ZnTe (F-43m), in shear on (111) along [-1-12], other stresses relaxed
functional: r²SCAN
length of the most stretched Zn–Te bond at 17.5% shear strain: 2.694 Å
length of the most stretched Zn–Te bond at 21% shear strain: 2.718 Å
length of the most stretched Zn–Te bond at 24.5% shear strain: 2.753 Å
length of the most stretched Zn–Te bond at 28% shear strain: 2.799 Å
length of the most stretched Zn–Te bond at 31.5% shear strain: 2.876 Å
length of the most stretched Zn–Te bond at 33.2% shear strain: 2.927 Å